Calculated properties

1. Nb₃S₂ (I4/mmm, tetragonal): HSE06 hybrid DFT density of states within about 0.2 eV of the Fermi level 0.377 states/eV per atom